DFT results

We ran HSE06 on substitutional N on an O site near the amorphous HfO₂/amorphous In₂O₃ interface (2.3 Å into the amorphous In2O3 from interface 1) (remark: one site in one model; shallow levels aren't counted; includes a wider rearrangement of the stack; a more oxidized form may be more stable) and found that its preferred charge state for a Fermi level at the valence band top of amorphous In₂O₃ is 5 e and its q(EF = E_CBM), a-In₂O₃ is 2 e.